- wolframite-type scandium orthotantalate, under uniaxial strain of +1% in the [100] direction: PBEsol calculated lowest direct band-gap energy E_dir 4.131 eV
- Hf₂ZrSnS₈ in No. 12: HSE06 (remark: doubtful: it includes the strain energy of another functional's geometry) heat of formation -1.37 eV/atom
- germanium(IV) sulfide in No. 122, biaxially strained by +2.4% in the (110) plane: HSE06 strain along the (110) plane normal -2.122 %
- YScF₆ in No. 225: PET-MAD-S 1.6+D3(BJ) (machine-learned potential) bulk modulus K 87 GPa